First-principles data

boron at the Σ9 (221)[1-10] symmetric tilt grain boundary in bcc molybdenum, Mo substitutional site, 1.8 Å off the boundary plane, 1 solute/0.89 nm² by DFT-r2SCAN (remark: this method missed its lab check) → solute trapping energy relative to an interstitial site in bulk Mo, negative if trapped -2.16 eV
non-crystalline In–Ga–Zn oxide with [In]:[Ga]:[Zn] = 2:1:3, In atom (bonded to 6 O; 3.78 Å from the defect) at interstitial H (charge +1; as a hydroxyl; nearest metals Ga at 2.4 Å, In at 2.6 Å, In at 2.7 Å, In at 2.8 Å and In at 3.1 Å) by HSE06 on r2SCAN geometries (remark: such values missed their lab check, which had only other elements; a learned potential made the glass) → ¹¹⁵In quadrupole coupling C_Q (eQV_zz/h) -234 MHz
SiH2(NHtBu)2 adsorbed on TiN(111), with a full layer of O in the places of the next N, coverage 0.68 × 10¹⁴ cm⁻², molecular state by r2SCAN+rVV10 (remark: not checked against measurements; an idealized termination; at best metastable, as a reacted form is lower in r2SCAN+rVV10; a bond of the surface opens) → adsorption energy, negative when adsorption is favourable -1.52 eV
hydroxylated monoclinic HfO2(-111) slab carrying 2.3 bridging and 2.3 terminal OH groups per square nanometer, band of the skeletal bend at Hf bonded to seven O (mixed with the symmetric Hf-O stretch of OH bonded to two Hf; skeletal bend at Hf bonded to two Cl and four O; 2 modes per cell) at the reacting site after the step O-HfCl3* + H2O → O-HfCl2(OH)* + HCl (earlier: HfCl4 binds at O-H and loses Cl as HCl), simulation cell of 1.3 nm² by DFT-PBEsol (remark: not checked against measurements; the product may have lower forms; less sure, as it couples to atoms that were held; rough, from few k-points) → integrated IR absorption intensity per cell, summed over both in-plane polarisations 490 km/mol
SiO2 model cluster Si(OH)2F-OSiH3 at the second transition state of its silicon–oxygen bond scission by NH3 in aqueous medium, 3 further explicit waters, etchant at 1 mol/L, associative path; at this point: Si-O forms by B3LYP-D4/C-PCM → Si–O distance to the leaving group 1.715 Å, imaginary frequency (absolute value) 55 cm-1, silicon–oxygen separation along the forming bond 2.982 Å, angle between the forming bond and the leaving-group bond 82 °
amorphous indium-zinc oxide (1:1 In:Zn), Zn atom (bonded to 4 O at 1.92 to 2.03 Å) (the higher in coupling of 2 such), non-defective cell, melt-quench realization 3 by HSE06 on r2SCAN geometries (remark: such values missed their lab check; a learned potential made the glass) → C_Q (e²qQ/h) of ⁶⁷Zn 20.6 MHz
the reaction Ru(acac)2(CO)2* → Ru(CH3C(O)CHC(CH2)O)(acac)(CO)2* + H* on Ru(10-15), acac: acetylacetonate by rev-vdW-DF2 (remark: this method puts whole depositions too far uphill) → energy change of the surface reaction, each species adsorbed on its own -2.19 eV
titanium trialuminide [#139], Ni_Ti center, D0_22 structure by LAK + defect scattering theory (remark: not checked against measurements) → orientationally averaged specific residual resistivity (dilute limit) 43.3 μΩ cm per at.%
CuAu-ordered AlGaAs2, Cr_Al center, atomically ordered alloy, growth limit most favourable to defect formation, chromium and aluminum chemical potentials of -0.07 and -0.53 eV, respectively, measured from the elements by r2SCAN with HSE06 band edges (remark: not checked against measurements) → charge-state +1 formation energy (EF at the VB maximum) 0.97 eV, charge-state 0 formation energy (EF at the VB maximum) 1.45 eV, charge-state -1 formation energy (EF at the VB maximum) 2.50 eV, charge-state -2 formation energy (EF at the VB maximum) 4.25 eV, formation energy (EF = Eg/2) 1.45 eV
non-crystalline In–Ga–Zn oxide with [In]:[Ga]:[Zn] = 4:1:1, O atom (neighbours In at 2.05 Å (which has 5 O), In at 2.07 Å (5 O), In at 2.14 Å (4 O); 2.44 Å from the defect) at an O vacancy (charge 0; the missing O was bonded to 4 In; nearest metals In at 1.6 Å, In at 2.0 Å, In at 2.2 Å, In at 2.6 Å and Ga at 3.7 Å) by HSE06 ΔSCF on r2SCAN geometries (remark: not checked against measurements; a learned potential made the glass; it may ionize in a larger cell) → XPS chemical shift ΔEb of the O 1s level relative to its mean in the defect-free film -0.38 eV
OH-terminated α-Al2O3(0001) with a bridging-OH coverage of 15.3 per nm², reaction O-H* + Mo(NtBu)2(NMe2)2 → O-Mo(NtBu)2(NMe2)* + HNMe2 (first ligand exchange), surface supercell of 1.37 nm² by RPBE//r2SCAN+rVV10 (remark: not checked against measurements) → reactant adsorption energy (negative if bound) 0.63 eV
a-In2O3, In atom (neighbours O at 2.08, 2.11, 2.14, 2.18 and 2.30 Å; nearest metal In at 3.21 Å; 2.23 Å from the defect) at an O vacancy (charge +1; the missing O was bonded to 4 In; nearest metals In at 1.9 Å, In at 2.2 Å, In at 2.2 Å, In at 2.7 Å and In at 4.0 Å) by HSE06 on r2SCAN geometries (remark: a learned potential made the glass; it may ionize in a larger cell; this form is never the stable one in HSE06) → site-projected s spin magnetisation (PAW sphere) 0.003 electrons, p spin population ρp inside the atom's PAW sphere 0.002 electrons, spin-up minus spin-down d occupation in the atom's PAW sphere 0.004 electrons